First-principles data

## CuPt-ordered In₀.₅Ga₀.₅As(101̄4) surface (R3m, No. 160)
r2SCAN results
surface energy γ: 0.78 J m-2

## Ruddlesden-Popper Ba2SnO4 (I4/mmm)
r2SCAN results
lattice contribution to the thermal conductivity along a at 300 K (Boltzmann transport, r2SCAN functional): 6.70 W/(m·K)
κph(300 K) parallel to b from the Peierls–Boltzmann equation at the r²SCAN level: 6.70 W/(m·K)
lattice contribution to the c-axis thermal conductivity at 300 K from Boltzmann transport theory at the r2SCAN level: 5.01 W/(m·K)
mean free path above which phonons carry half of the heat at 300 K (Boltzmann transport, r²SCAN): 45.2 nm
isotopically pure average lattice thermal conductivity at 300 K (r2SCAN, BTE): 6.17 W/(m·K)
Γ_4ph/Γ_total of heat-carrying phonons at 300 K (r2SCAN, BTE): 8.2 %

## Pd₅Se₂(201̄) surface (C2/c, No. 15)
r2SCAN results
work function Φ: 5.07 eV

## CoGeS(001) surface (P2₁/c, No. 14), NSP calculation
r2SCAN results
surface energy γ: 1.07 J m-2

## CaV₂O₅ (Pmmn, No. 59)
r2SCAN results
mass per unit volume: 3.70 g cm⁻³
decomposition energy (negative if stable): -14 meV per atom
cohesive energy per atom: 6.11 eV atom⁻¹

## BaZnB₂O₅ (C2, No. 5)
r2SCAN results
atomic volume: 13.2 Å3/atom

## CuAlSeS (Cc)
r2SCAN+rVV10 results
formation energy: -0.85 eV atom⁻¹

## BiTiNbO6 (Pna21)
r2SCAN+rVV10 results
atomic volume: 12.2 Å3/atom

## Sr₂LaTa₃O₁₁ (Immm, No. 71)
r2SCAN results
compression modulus: 134 GPa

## Ba₈In₂Ga (P1̄, No. 2)
PBEsol results
compression modulus: 15 GPa

## Mn2SiO4 (Pnma), (100) surface
r2SCAN+U results
surface energy γ: 0.84 J m-2

## SmThN2 (R-3m)
r2SCAN results
shear modulus: 98 GPa
Young's modulus E: 246 GPa

## CrSbO₄ (Cmmm, No. 65)
r2SCAN+U results
mass per unit volume: 6.09 g cm⁻³
decomposition energy (negative if stable): 10 meV per atom

## Ca₃Al₃N₅ (P1̄, No. 2)
DD-RSH-CAM results
theoretical Eg (DD-RSH-CAM): 4.37 eV

## CaLaFeVO6 (Pc)
r2SCAN results
remark: the magnetic order is undecided
magnetic moment per atom: 0.40 μ_B/atom

## BaHo₂NiO₅ (Immm, No. 71), temperature: 300, mass of: Ni, mass: 12.0
Boltzmann equation in r2SCAN+U, with Ni's mass set to 12 results
remark: without scattering by spins
average lattice thermal conductivity at 300 K (BTE, r2SCAN+U) with the atomic mass of one element changed: 4.36 W/(m·K)
κL along the highest-κL direction with one element's mass modified (BTE, r²SCAN+U, 300 K): 6.03 W/(m·K)
lowest directional κL at 300 K (r2SCAN+U, phonon BTE, one element's mass altered): 3.20 W/(m·K)
max/min anisotropy of κ_lat at 300 K from the r2SCAN+U phonon BTE with mass substitution on one element: 1.88
mean lattice thermal conductivity κl at 300 K with all elements monoisotopic and one assigned a different mass (Boltzmann transport, r2SCAN with a Hubbard U): 4.38 W/(m·K)
κL along a at 300 K (r2SCAN+U BTE, one element's mass changed): 6.03 W/(m·K)

## Sc₂TiN₃ (P3̄m1, No. 164), spin-orbit: if heavy
isotropic Eliashberg theory in r2SCAN results
r2SCAN-based isotropic Migdal–Eliashberg critical temperature corrected for spin-orbit interaction where applicable: 0.4 K

## Sr₂Sn (Pnma, No. 62), temperature: 900, bands: hse06
Boltzmann transport at a constant relaxation time (r2SCAN's bands fitted to HSE06's, with spin-orbit coupling) results
undoped Seebeck coefficient at 900 K: -204 uV/K

## ordered Mg₀.₇₅Zn₀.₂₅S (I4̄2m, No. 121)
r2SCAN results
shear modulus: 24 GPa
Young's modulus E: 63 GPa

## GaAsO₄ (P2₁/c, No. 14)
DD-r2SCANH with spin-orbit coupling results
minimum direct energy gap less the fundamental gap with the dielectric-dependent hybrid DD-r²SCANH: 0.00 eV

## tetragonal TlInTe₂(110) surface (I4/mcm, No. 140)
r2SCAN+rVV10 results
surface energy γ: 0.31 J m-2

## monoclinic Eu₂SiO₄
Boltzmann equation in the hybrid HSE06 results
ratio of coherences' conductivity κC to total lattice thermal conductivity at 300 K (Boltzmann equation, HSE06): 23.43 %
mean relative phonon linewidth at 300 K (HSE06): 4.1 %

## BaIn2O4 (P63), (0001) surface
r2SCAN results
surface energy γ: 0.83 J m-2

## ordered CuIn₀.₅Al₀.₅Te₂ (I4̄2m, No. 121)
r2SCAN+rVV10 results
formation energy: -0.36 eV atom⁻¹

## InTa₃O₉(102̄) surface (P2₁/m, No. 11)
r2SCAN results
ionization potential (IP): 7.30 eV

## Pd2AgGa (P4/mmm)
r2SCAN with the coupling to phonons results
r2SCAN Sommerfeld coefficient: 3.20 mJ/(mol K²)

## Mg3MoN4 (Pmn21)
HSE06 results
atomic volume: 12.7 Å3/atom

## Sr₅Ta₂O₁₀ (Cmc2₁, No. 36)
r2SCANh, of the electrons alone, at long wavelengths results
n_max − n_min: 0.048
refractive index: 1.864

## half-Heusler NdNiBi
r2SCAN with the gap of HSE06, with independent particles results
film extinction coefficient at 248 nm: 2.85
real part of the film's complex refractive index at 248 nm: 2.50

## KGaSb₄ (Pnma, No. 62)
r2SCAN+rVV10 results
formation energy: -0.31 eV atom⁻¹

## Sr(N₃)₂ (Fddd, No. 70)
Boltzmann equation in r2SCAN results
proportion of κL due to wave-like phonon tunnelling at 300 K (Boltzmann equation, r2SCAN): 27.00 %
max-to-min anisotropy ratio of the phonon thermal conductivity at 300 K from r²SCAN BTE calculations: 1.46
smallest principal value of the lattice thermal conductivity tensor at 300 K calculated with the r²SCAN functional: 1.21 W/(m·K)
r2SCAN Boltzmann-equation mean phonon linewidth relative to frequency at 300 K: 7.70 %
direction-averaged lattice contribution to the thermal conductivity at 300 K from Boltzmann transport theory at the r2SCAN level: 1.51 W/(m·K)

## Nb₂Cr₂C₃(131) surface (Cmcm, No. 63)
r2SCAN results
surface energy γ: 2.18 J m-2